Task: estimate the BLYP result for a Mg$_{Cd}$[0] center in CdMgTe$_2$ (P3m1) (vs. pure elements, 36 atoms/cell) (remark: doubtful: it includes the strain energy of another functional's geometry).
Answer: formation enthalpy -1.3 eV

Q: What does LAK give for a Si$_{i}$[0] center in 4H-silicon carbide (P6$_3$mc) (C-rich limit, 32-atom supercell) (remark: doubtful: it includes the strain energy of another functional's geometry)?
A: The formation enthalpy is 11.6 eV.

Task: estimate the PET-MAD-S 1.6 (machine-learned potential) result for a H$_{i}$[0] center in TiGeSi (Fdd2) (vs. pure elements, 36 atoms/cell).
Answer: formation enthalpy 0.6 eV

Task: estimate the DFT-r2SCAN result for a v$_{Rh}$[0] center in BiRh$_2$ (Fm$\bar{3}$m) (Rh-rich limit, 24-atom supercell).
Answer: formation enthalpy 0.1 eV

Q: What does MACE-MPA-0 (machine-learned potential) give for a v$_{Ge}$[0] center in Ge$_2$SiN$_4$ (I$\bar{4}$2d) (vs. pure elements, 28 atoms/cell)?
A: The formation enthalpy is 7.1 eV.

Task: estimate the DFT-PBE result for a Mg$_{In}$[0] center (next to 8 In, 3 La and 1 Mg) in In$_9$MgLa$_2$ (P$\bar{3}$m1) (vs. pure elements, 36 atoms/cell).
Answer: formation enthalpy 0.2 eV

Q: What does DFT-PBE give for an Al$_{P}$[0] center (site 2 of 2) in Al$_6$P$_2$AsSb$_3$ (Pmm2) (vs. pure elements, 24 atoms/cell) (remark: doubtful: it includes the strain energy of another functional's geometry)?
A: The formation enthalpy is 3.5 eV.

Q: What does DFT-r2SCAN give for a v$_{S}$[0] center in Be$_4$Se$_3$S (P$\bar{4}$3m) (vs. pure elements, 64 atoms/cell)?
A: The formation enthalpy is 5.7 eV.

Task: estimate the RPBE result for a N$_{i}$[0] center in In$_2$AlSc$_3$N$_6$ (P31m) (vs. pure elements, 36 atoms/cell) (remark: doubtful: it includes the strain energy of another functional's geometry).
Answer: formation enthalpy 3.8 eV

Q: What does MS2 give for a v$_{O}$[0] center in Au$_2$O (gold(I) oxide) (Pn$\bar{3}$m) (Au-rich limit, 24-atom supercell) (remark: doubtful: it includes the strain energy of another functional's geometry)?
A: The formation enthalpy is 0.2 eV.

Q: What does DFT-r2SCAN give for a v$_{Zr}$[0] center (next to 6 N) in Zr$_2$HfCN$_2$ (P3m1) (vs. pure elements, 24 atoms/cell)?
A: The formation enthalpy is 3.1 eV.

Q: What does PW91 give for a v$_{Ga}$[0] center in AlGaAsSb (R3m) (vs. pure elements, 28 atoms/cell) (remark: doubtful: it includes the strain energy of another functional's geometry)?
A: The formation enthalpy is 2.1 eV.

Task: estimate the PBE+D3(BJ) result for a v$_{In}$[0] center (site 1 of 3) in AlInN$_2$ (Cm) (vs. pure elements, 36 atoms/cell) (remark: doubtful: it includes the strain energy of another functional's geometry).
Answer: formation enthalpy 5.7 eV

Task: estimate the DFT-r2SCAN result for a v$_{N}$[0] center (site 4 of 4) in InSc$_5$N$_6$ (Cmmm) (vs. pure elements, 24 atoms/cell) (remark: doubtful: it includes the strain energy of another functional's geometry).
Answer: formation enthalpy 2.6 eV

Q: What does DFT-PBEsol give for a v$_{In}$[0] center (next to 4 Sb) in AlInSbAs (P3m1) (vs. pure elements, 36 atoms/cell) (remark: doubtful)?
A: The formation enthalpy is 1.1 eV.

Task: estimate the DFT-r2SCAN result for a v$_{W}$[0] center in WNb (Cmmm) (W-rich limit, 32-atom supercell) (remark: doubtful: it includes the strain energy of another functional's geometry).
Answer: formation enthalpy 4.3 eV

Q: What does PET-OMat-S (machine-learned potential) give for a H$_{i}$[0] center in ZrHfSe$_2$Te$_2$ (P3m1) (vs. pure elements, 24 atoms/cell) (remark: doubtful: it includes the strain energy of another functional's geometry)?
A: The formation enthalpy is 0.6 eV.

Task: estimate the DFT-PBEsol result for a v$_{Hf}$[0] center (6-fold site) in Hf$_3$Ge$_2$ (P4/mbm) (Ge-rich limit, 30-atom supercell).
Answer: formation enthalpy 2.1 eV

Task: estimate the rev-vdW-DF2 result for a neutral Sb vacancy in Ge2SbGaTe5 (P3m1) (36-atom cell, from the pure elements).
Answer: formation enthalpy 1.0 eV

Task: estimate the DFT-r2SCAN result for a v$_{As}$[0] center (site 1 of 2) in TiP-type zirconium monoarsenide (Zr-rich limit, 32-atom supercell) (remark: doubtful: it includes the strain energy of another functional's geometry).
Answer: formation enthalpy 1.4 eV

Q: What does DFT-PBEsol give for a v$_{N}$[0] center (next to 6 In) in In$_2$YN$_3$ (P$\bar{3}$m1) (vs. pure elements, 24 atoms/cell)?
A: The formation enthalpy is 1.6 eV.

Q: What does MACE-MPA-0+D3(BJ) (machine-learned potential) give for a v$_{Zn}$[0] center in ZnMgO$_2$ (R$\bar{3}$m) (vs. pure elements, 28 atoms/cell)?
A: The formation enthalpy is 4.0 eV.

Task: estimate the r2SCAN+D3(BJ) result for a v$_{Nb}$[0] center in NbMoS$_4$ (P$\bar{6}$m2) (-1.2% biaxial (0001) strain, 24-atom supercell, elemental reference states).
Answer: formation enthalpy 5.7 eV

Task: estimate the DFT (LDA) result for a neutral Se-on-S antisite in MoSSe (P-6m2) (24-atom cell, from the pure elements) (remark: doubtful: it includes the strain energy of another functional's geometry).
Answer: formation enthalpy 0.6 eV

Q: What does DFT-r2SCAN give for a neutral Al-on-Ta antisite in TiTa2NbAl12 (Pmmm) (32-atom cell, from the pure elements)?
A: The formation enthalpy is 2.5 eV.

Q: What does DFT-PBEsol give for a v$_{Al}$[0] center in galaxite (manganese aluminate) (vs. pure elements, 28 atoms/cell)?
A: The formation enthalpy is 6.9 eV.

Q: What does DFT-PBE give for a v$_{O}$[0] center (3-fold site) in m-hafnium oxide (O-rich limit, 24-atom supercell) (remark: doubtful: it includes the strain energy of another functional's geometry)?
A: The formation enthalpy is 6.5 eV.

Task: estimate the PBE+D3(BJ) result for a neutral Sb-on-Te antisite (site 4 of 5) in Sb6Se4Te5 (P1) (30-atom cell, from the pure elements).
Answer: formation enthalpy 0.5 eV

Task: estimate the rev-vdW-DF2 result for a neutral N vacancy in ScCu2N2I (P-6m2) (24-atom cell, from the pure elements).
Answer: formation enthalpy -0.7 eV

Q: What does DFT-PBE give for a v$_{Pd}$[0] center in pyrite palladium diselenide (Pd-rich limit, 24-atom supercell) (remark: doubtful: it includes the strain energy of another functional's geometry)?
A: The formation enthalpy is 0.5 eV.

Task: estimate the AM05 result for a neutral S vacancy in a sheet of WSSe (36-atom cell, from the pure elements) (remark: doubtful: it includes the strain energy of another functional's geometry).
Answer: formation enthalpy 3.6 eV

Task: estimate the DFT-PBEsol result for a Mg$_{Si}$[0] center in spinel magnesium orthosilicate (vs. pure elements, 56 atoms/cell).
Answer: formation enthalpy 6.8 eV